Computed values

SnIn₂AgAu₂ (P4̄m2), neutral tin-on-silver antisite, 24-atom cell | HISS (remark: doubtful) | density of states within about 0.4 eV of the Fermi level 0.272 states/eV per atom
AuURbTe₃ (Cmcm) | DFT-HSE06 | net moment 0.33 μB/atom
Pt₃Fe(100) slab (I4/mmm), 5.8 Å film | DFT-r2SCAN | work function 5.14 eV
PdTeO3 (P21/m), sheet, 1 layer | HISS+SOC | ionization energy 6.29 eV
Ni₄Pt₃Fe(010) slab (Immm), 3.7 Å film | SevenNet-0 (machine-learned potential) | surface energy 1.77 J/m2
Ni₅Mn (P6̄2m) | optB88-vdW | density of states within about 0.2 eV of the Fermi level 1.375 states/eV per atom | spin polarisation near the Fermi level -39.96 % | largest spin moment on one atom 3.028 μB
SrCa5O6 (C2/m), (010) surface, 10.3 Å film | DFT-HSE06 | electron affinity 1.18 eV
L12 Pt₃Ti, substitutional zirconium impurity at the titanium site, 12.5% Zr | DFT-r2SCAN | density of states within about 0.4 eV of the Fermi level 0.578 states/eV per atom